Simulation summary

When a Hg_Ga center in monoclinic gallia (lowest-energy structure taken separately for each charge) is calculated with DD-r2SCAN (remark: the supercell may bias an open shell's anisotropy; not checked against measurements), the strain derivative of the formation energy in charge state 0 under tensile biaxial strain in the (001) plane is -204 meV/% and the formation energy change per unit tensile strain under [100] uniaxial stress, defect charge 0 is -17 meV/%.
We ran DD-r2SCAN on N on O's site next to interstitial Cu in α-Al2O3 (R-3c) (in its lowest form at each charge) (remark: the supercell may bias an open shell's anisotropy; not checked against measurements) and found that its ∂E^f/∂ε_biax, (001) plane, tensile ε > 0, q = +2, E_F = VBM is 3 meV/%, its strain derivative of the defect formation energy for uniaxial stress along [100] (tensile strain positive), charge state +2, E_F at the VBM, minimum over defect orientations is -2 meV/% and its maximum strain derivative of the defect formation energy over orientations, uniaxial tension along [100], charge state +2, Fermi level at the VBM is 5 meV/%.
When Mg on Hf's site next to N on O's site in monoclinic HfO2 (P21/c) (in its lowest form at each charge) is calculated with hybrid DFT (HSE06) (remark: the supercell may bias an open shell's anisotropy; not checked against measurements), the ∂E^f/∂ε_biax, (001) plane, tensile ε > 0, q = +2, E_F = VBM is -109 meV/% and the dE_f/dε (uniaxial stress ∥ [100], tensile ε > 0, q = +2, E_F = E_VBM) is -21 meV/%.
We ran DD-r2SCAN on Mn on Si's site in β-Si3N4 (P63/m) (in its lowest form at each charge) (remark: the supercell may bias an open shell's anisotropy; not checked against measurements) and found that its ∂E^f/∂ε_biax, (001) plane, tensile ε > 0, q = -1, E_F = VBM is -162 meV/%, its strain derivative of the defect formation energy for uniaxial stress along [100] (tensile strain positive), charge state -1, E_F at the VBM, minimum over defect orientations is -84 meV/% and its maximum strain derivative of the defect formation energy over orientations, uniaxial tension along [100], charge state -1, Fermi level at the VBM is 5 meV/%.
We ran DD-r2SCAN on As_Si–O_i in α-quartz silicon dioxide (lowest-energy structure taken separately for each charge) (remark: the supercell may bias an open shell's anisotropy; not checked against measurements) and found that its strain derivative of the formation energy in charge state 0 under tensile biaxial strain in the (001) plane is -51 meV/%, its minimum ∂E_form/∂ε over orientations, uniaxial tension along [100] with lateral relaxation, charge state 0 is -25 meV/% and its dE_f/dε for uniaxial stress ∥ [100] (ε > 0 in tension, q = 0, max. over orientations) is -18 meV/%.
We ran hybrid DFT (HSE06) on a Cu_In center in bixbyite indium sesquioxide (Ia-3, No. 206) (lowest-energy structure taken separately for each charge) (remark: the spin is unsure; the supercell may bias an open shell's anisotropy; not checked against measurements) and found that its min. slope of formation energy vs. (001) biaxial tensile strain across orientational variants of the defect, q = +1, E_F = VBM is 42 meV/%, its largest (most positive) strain derivative of the formation energy among defect orientations, (001) biaxial tension, charge state +1, Fermi level at the valence band maximum is 109 meV/%, its strain derivative of the defect formation energy for uniaxial stress along [110] (tensile strain positive), charge state +1, E_F at the VBM, minimum over defect orientations is 9 meV/% and its maximum strain derivative of the defect formation energy over orientations, uniaxial tension along [110], charge state +1, Fermi level at the VBM is 37 meV/%.
When W_Hf–V_Zr in ordered Hf0.5Zr0.5O2 (Pc, No. 7) (ordered alloy, lowest-energy configuration for each charge state) is calculated with hybrid DFT (HSE06) (remark: the supercell may bias an open shell's anisotropy; not checked against measurements), the ∂E^f/∂ε_biax, (001) plane, tensile ε > 0, q = -3, E_F = VBM is -55 meV/% and the dE_f/dε (uniaxial stress ∥ [100], tensile ε > 0, q = -3, E_F = E_VBM) is 32 meV/%.
We ran hybrid DFT (HSE06) on N on O's site next to a vacancy of O in MgO (Fm-3m) (in its lowest form at each charge) (remark: the supercell may bias an open shell's anisotropy; not checked against measurements) and found that its lower bound over defect orientations of the formation energy change per unit tensile biaxial strain in the (001) plane, defect charge 0 is -86 meV/%, its upper bound over defect orientations of the formation energy change per unit tensile biaxial strain in the (001) plane, defect charge 0 is -67 meV/%, its minimum ∂E_form/∂ε over orientations, uniaxial tension along [110] with lateral relaxation, charge state 0 is -41 meV/% and its dE_f/dε for uniaxial stress ∥ [110] (ε > 0 in tension, q = 0, max. over orientations) is -25 meV/%.
When C on O's site in hexagonal La2O3 (P-3m1) (in its lowest form at each charge) is calculated with DD-r2SCAN (remark: the supercell may bias an open shell's anisotropy; not checked against measurements), the strain derivative of the formation energy in charge state 0 under tensile biaxial strain in the (001) plane is -49 meV/%, the minimum ∂E_form/∂ε over orientations, uniaxial tension along [100] with lateral relaxation, charge state 0 is -21 meV/% and the dE_f/dε for uniaxial stress ∥ [100] (ε > 0 in tension, q = 0, max. over orientations) is 2 meV/%.